At the GGA-PBEsol level, the (001) surface of Nb3WMo2 in Imma (20.3 Å film) shows a D(E) averaged from about 0.2 eV below to about 0.2 eV above EF of 0.728 states/eV per atom. According to GGA-PBEsol, Ca2Cu4Si3P in P4mm has a D(E) averaged from about 0.4 eV below to about 0.4 eV above EF of 0.264 states/eV per atom. At the r2SCAN meta-GGA level, Fe2Co5Si(100) surface in #55 (9.6 Å thick film) shows a vacuum work function of 4.22 eV. At the HSEsol level, V3PdCu(110) surface in #107 (8.5 Å thick film) (remark: doubtful: it includes the strain energy of another functional's geometry) shows a specific surface energy of 2.40 J/m^2. At the HSE06 hybrid DFT level, the (10-10) surface of MgRh3In2 in P-3m1 (15.5 Å film) (remark: doubtful: it includes the strain energy of another functional's geometry) shows a specific surface energy of 1.94 J/m^2. According to r²SCAN+D3(BJ)-ATM, the Al_Ga^{×} defect in a sheet of GaAlSe3 (60-site supercell) has a CBM depth below vacuum of 3.92 eV. According to DFT-LDA, a (001) film of Pb2RuBiO6 (about 8 Å thick (on the ordered crystal's own axes), with Sn for the outermost Pb) has a vacuum work function of 4.97 eV. According to HSE06 hybrid DFT, Mg2YAs2(10-11) surface in #164 (13.1 Å thick film) (remark: doubtful: it includes the strain energy of another functional's geometry) has a specific surface energy of 0.63 J/m^2. According to GGA-PBEsol, the Sc_Y defect in a sheet of Y2CI2 (sublattice concentration 1/14) has a CBM depth below vacuum of 4.66 eV. At the DFT-LDA level, MgZnO2(100) surface in #51 (10.6 Å thick film) (remark: doubtful: it includes the strain energy of another functional's geometry) shows a specific surface energy of 1.08 J/m^2. At the HSE06 hybrid DFT level, the V_Nb^{×} defect (16-fold site) in NbCo in #194 (36-atom cell, Nb-rich growth conditions) (remark: doubtful: it includes the strain energy of another functional's geometry) shows an E_form of 2.74 eV. According to HSE06 hybrid DFT, PtPdTe4(110) surface in #12 (7.9 Å thick film) has a D(E) averaged from about 0.2 eV below to about 0.2 eV above EF of 0.272 states/eV per atom.